Computed values

- cubic ordered AlAs₀.₂₅P₀.₇₅ (space group P4̄3m): DFT-LDA (remark: doubtful: it includes the strain energy of another functional's geometry) energy of mixing from AlAs and AlP in the F-43m structure 5.039 meV/atom
- tetragonal ordered AlAs₀.₅P₀.₅ (space group P4̄m2): vdW-DF-cx energy of mixing from AlAs and AlP in the F-43m structure 7.372 meV/atom